Calculated properties

When a C–H defect pair (C_O–H_i) in c-indium sesquioxide (charge +1, atom: In with 1 C at 2.09 Å and 5 O at 2.11 to 2.57 Å, 2.1 Å from the defect) is calculated with r2SCAN meta-GGA, the ground-state Bader charge of In is 1.69 e and the Bader charge difference Δq of In (defective minus pristine crystal) is -0.24 e.